Computed values

Task: estimate the HISS result for a-In-Ga-Zn-O (In:Ga:Zn = 2:1:3) containing an H_i defect (E_F at the CBM, referenced to ½H2) (remark: a learned potential made the glass; the activation energy is too high, to judge by measurements).
Answer: SD over samples of E_f,min + E_m,LR, q = +1 0.14 eV

Q: What does harmonic transition-state theory on optB88-vdW//rev-vdW-DF2 give for the reaction Rh(acac)(cod)* + O* → Rh(acac)* + cyclo[CH(O)CH2CH2CHCHCH2CH2CH]* on Rh(211) (acac: acetylacetonate, cod: 1,5-cyclooctadiene) (remark: the same calculation in rev-vdW-DF2 missed its lab check on barriers; the saddle is only one stage's, and another may be higher; a much lower path may exist; DFT didn't follow the whole path)?
A: The common logarithm of the rate constant of the forward reaction in s⁻¹ per site, at 200 °C and unit coverages is -17.3, the common logarithm of the rate constant of the forward reaction in s⁻¹ per site, at 300 °C and unit coverages is -12.1, the common logarithm of the rate constant of the forward reaction in s⁻¹ per site, at 400 °C and unit coverages is -8.5 and the log10 of the reverse rate constant in s⁻¹ at 300 °C, per site at unit coverages is -14.6.

Task: estimate the r2SCAN+rVV10 with PBEsol's Born charges and ε∞ result for the Ruddlesden-Popper phase Ba3Ti2O7 (monodomain epitaxial (001) film, misfit strain -2%, I4/mmm symmetry, a ≤ b in the ideal RP setting, at 0 K and constant strain) (remark: this method missed its lab check).
Answer: out-of-plane differential permittivity averaged over fields from −1 to +1 MV/cm 34.9, electric-field-induced polarisation normal to the film plane at 1 MV/cm 3.00 μC cm⁻² and dielectric energy storage density under a field of 1 MV/cm perpendicular to the film 1.50 J/cm³

Q: What does transition-state theory on CCSD(T)//PBE0-D3(BJ) give for the gas-phase reaction Si2Cl6 + H2O → SiCl3(OH) + SiHCl3 (remark: not checked against measurements; the barrier from the reactants' complex may be much higher)?
A: The log10 k_eff (s⁻¹) per molecule at 100 Pa co-reactant pressure and 200 °C is -14.8, the log10 k_eff (s⁻¹) per molecule at 100 Pa co-reactant pressure and 300 °C is -11.7 and the log10 k_eff (s⁻¹) per molecule at 100 Pa co-reactant pressure and 400 °C is -9.5.

Task: estimate the r2SCAN+rVV10 result for the reaction HfCp2Me2 → C12H15Hf* + H* (by C-H scission; HfCp2Me2 = bis(cyclopentadienyl)dimethylhafnium) on bare C54-TiSi2(001) (1.57 nm² cell) (remark: this method missed its lab check on barriers; the slab has a lower form).
Answer: transition-state level, with the zero of energy at the separated reactants -0.81 eV and largest barrier from any local minimum along the path 0.89 eV

Task: estimate the r2SCAN+rVV10 result for the reaction O-H* + WF6 → O-WF5* + HF (first ligand exchange) on hydroxylated wurtzite ZnO(0001) surface with a bridging OH density of 5.6 nm⁻² (in-plane supercell area 1.08 nm²) (remark: the polar slab has an unscreened field).
Answer: formed W-O bond length in the final state (FS) 1.77 Å

Q: What does r2SCAN+rVV10 give for Si-doped polar orthorhombic HfO2 (Pca2₁) with Si on 6.25% of cation sites ((111)-oriented film at -1% biaxial strain, single Hf30Si2O64 special quasirandom structure)?
A: The Z*(Si), mean is 4.24 e, the Z*(Hf), mean is 5.18 e and the Z*(O), mean is -2.56 e.

When Si (Fd-3m) is measured, the defect level below the conduction band is 306.63 meV (single crystal, for Se, double donor, 0/+, isolated tetrahedral, 1s(A1) ground state) and the defect level below the conduction band is 307 meV (for Se, substitutional double donor, neutral state D0 (0/+)).
Task: estimate the DD-r2SCAN result for Se on Si's site in diamond cubic Si (Fd-3m) (net spin 0 μB at charge +2 and 1 μB at charge +1).
Answer: (2+/1+) level relative to the valence band maximum 0.46 eV and (2+/1+) level's depth below the conduction band minimum 0.69 eV

Q: What does scalar-relativistic CCSD(T) give for a pair of neutral V and Ba atoms in vacuum (ΔE = E_pair − ΣE_atom, lowest electronic state identified) (remark: not checked against measurements)?
A: The interaction potential at an internuclear distance of 1 Å is 169.9 eV, the interaction potential at an internuclear distance of 1.1 Å is 110.7 eV, the interaction potential at an internuclear distance of 1.2 Å is 74.06 eV, the interaction potential at an internuclear distance of 1.3 Å is 49.42 eV and the interaction potential at an internuclear distance of 1.8 Å is 6.159 eV.

Q: What does B2GP-PLYP-D3(BJ)//ωB97X-D3(BJ) give for gaseous c-C4HF7 (name: heptafluorocyclobutane)?
A: The vertical ionisation energy (VIE) is 12.01 eV.

Task: estimate the ωB97X-D3(BJ) result for gaseous HfCl3(NEt2)⁻ (doublet, anion of: trichloro(diethylamido)hafnium).
Answer: ZPE correction 3.842 eV

Q: What does dielectric-dependent range-separated hybrid r2SCAN give for a vacancy of Se in free-standing monolayer 1T-SnSe2 (remark: depends on the cell's size; such values missed their lab check)?
A: The (0/2-) level relative to the valence band maximum is 2.43 eV, the (0/2-) level's depth below the conduction band minimum is -0.06 eV and the Fermi-level position of the 0/-2 charge-state transition, with the vacuum level as zero is -4.62 eV.

Q: What does r2SCAN + Boltzmann transport give for bcc W(100) with 8.1 F atoms per nm², deposited at random and annealed (mean of 2 samples, 161 Å² surface cell) (remark: this method missed its lab check; the bare face reconstructs in this cell)?
A: The complement of the specularity parameter, 1 - p (0 for specular scattering) is 0.684 and the dρ/d(1/t) per surface in the thick-film limit is 13.31 μΩ cm nm.

Task: estimate the RPBE//rev-vdW-DF2 result for the reaction SiF3* → SiF2* + F* on Si-terminated CoSi2(111).
Answer: barrier height from the adsorbed reactant to the transition state 0.70 eV

Task: estimate the ωB97M-V//ωB97X-D3(BJ) result for gaseous RhFCl2 (name: dichlorofluororhodium).
Answer: proportion of Rh 4d character in the vertically ionised molecular orbital 52 %, proportion of Cl 3p character in the vertically ionised molecular orbital 45 % and hole-orbital RMS radius (vertical ionisation) 1.5 Å

Task: estimate the PBEsol on rescaled r2SCAN geometries result for the H–vacancy complex in molybdenum (Im-3m) (H coordinated by 5 Mo).
Answer: ZPE-uncorrected E_bind(H_i–vacancy) with attraction taken as positive 1.04 eV and vacancy trap binding energy for the hydrogen interstitial (attraction positive, r2SCAN ZPVE included) 1.17 eV